[DFT (PBEsol)] GaLa3Si (010) surface [P2_1/m, monoclinic], film thickness 9.7 Å: E_surf = 0.99 J m-2
[PET-OMat-S (machine-learned potential)] NiTaHf2 (110) surface [P4/mmm, tetragonal], film thickness 6.6 Å: E_surf = 1.71 J m-2